crystal	space group	system	method	remark	substitution energy [eV]
MgSn2	R32	Mg-site Zn (Zn_{Mg}), 1 in 8	MACE-MPA-0 (machine-learned potential)	-	0.4
Mn3Nb2Pt	R-3m	Pt-site Zn (Zn_{Pt}), 1 in 4	PBEsol	-	1.0
CaGe2O5	P-1	Re substituting for Ge (site 1 of 3), 1 in 8	PET-OMat-S (machine-learned potential)	-	1.6
AgO3Te	P21/m	Ag-site Zn (Zn_{Ag}) (6-fold site), 1 in 8	MACE-MPA-0 (machine-learned potential)	-	-1.5
AlNbRu2	Fm-3m	Nb-site Mn (Mn_{Nb}), 1 in 8	OFR2	doubtful: it includes the strain energy of another functional's geometry	0.9
Al2Fe3W2	R3m	Fe-site Co (Co_{Fe}) (site 3 of 3), 1 in 12	SevenNet-0 (machine-learned potential)	-	-0.2
TeO2	C2/c	Sc substituting for Te, 1 in 8	rVV10	-	-4.6
ordered Hf0.125Zr0.875N	C2/m	N-site Se (Se_{N}) (site 4 of 4), 1 in 24	HSE06	-	4.0
C2Hf2NTi	P3m1	C-site P (P_{C}) (next to 3 Hf and 3 Ti), 1 in 8	HSE06	-	1.0
AgCNO	P21/m	C-site Se (Se_{C}), 1 in 8	r2SCAN+rVV10	-	2.6
ditantalum silicide (Ta2Si)	I4/mcm	Si-site Ti (Ti_{Si}), 1 in 8	r2SCAN	-	3.2
Cs2F5OSb	I4mm	Cs-site K (K_{Cs}), 1 in 8	PBEsol	-	0.2
L12 InPt3	-	In-site Cu (Cu_{In}), 1 in 8	PBEsol	-	1.5
GaInS2Se	Cm	S-site Br (Br_{S}) (next to 1 Ga and 2 In), 1 in 12	HSE06	-	1.6
CuSbTe	P213	Te-site I (I_{Te}), 1 in 8	r2SCAN+SOC	doubtful: it includes the strain energy of another functional's geometry	0.4
hexagonal GeSb4Te7	P-3m1	Pd substituting for Ge, 1 in 4	rev-vdW-DF2	-	0.5